Task: estimate the PW91 result for Co3Pd (Pmmm) (remark: doubtful: it includes the strain energy of another functional's geometry).
Answer: formation energy per atom 0.07 eV per atom

Q: What does SCAN give for MgSnO2 (P4/nmm) (remark: doubtful)?
A: The electron effective mass m* is 0.37 m₀.

Q: What does HSE06@PBE give for a 2D sheet of MoSe2 (isotropic in-plane strain of -0.5%)?
A: The theoretical band-gap energy is 2.03 eV.

Q: What does BKS (force field) give for orthorhombic tridymite (SiO2) (C2221) (-0.8% uniaxial strain along [100])?
A: The lowest zone-centre optic mode frequency (negative when imaginary) is 41.22 1/cm.